Computed values

At the PET-OMAD-S (machine-learned potential) level, monoclinic Mo2 Nb1 Si12 Ta1 Ti2 (C2, No. 5) shows a shear modulus (VRH average) of 120.1 GPa, a Young's modulus (Voigt–Reuss–Hill average) of 290.5 GPa, a max. Γ phonon freq. (computed cell) of 400.7 cm-1 and an energy of mixing ΔE_mix (reference states: TiNbMoSi₆ and TiTaMoSi₆, both in space group P2) of -0.064 meV per atom.
According to SevenNet-0 (machine-learned potential), Hf3VO8 (Cm) has a shear modulus (VRH average) of 44.70 GPa, a Young's modulus (Voigt–Reuss–Hill average) of 121.8 GPa, a max. Γ phonon freq. (computed cell) of 804.9 cm-1, a VRH Poisson's ratio of 0.363, a longitudinal sound velocity vl (polycrystalline) of 5.446 km/s and a speed of sound (shear waves, polycrystal) of 2.527 km/s.
According to EAM (force field), orthorhombic Al12 Mo1 Ta1 W1 Zr1 (Pmm2, No. 25) has a shear modulus (VRH average) of 15.69 GPa, a Young's modulus (Voigt–Reuss–Hill average) of 44.50 GPa, a max. Γ phonon freq. (computed cell) of 277.0 cm-1, an energy of mixing ΔE_mix (reference states: Ta₂WMoAl₁₂ and Zr₂WMoAl₁₂, both in space group Pmmm) of -4.446 meV per atom, a VRH Poisson's ratio of 0.418 and a longitudinal sound velocity vl (polycrystalline) of 4.580 km/s.
According to PET-OMat-S (machine-learned potential), Cd4Se2STe (Pmm2) has a shear modulus (VRH average) of 15.39 GPa, a Young's modulus (Voigt–Reuss–Hill average) of 41.25 GPa, a max. Γ phonon freq. (computed cell) of 245.4 cm-1, an energy of mixing ΔE_mix (reference states: Cd₄S₃Te and Cd₄Se₃Te, both in space group Pmm2) of 0.407 meV per atom, a VRH Poisson's ratio of 0.341 and a longitudinal sound velocity vl (polycrystalline) of 3.483 km/s.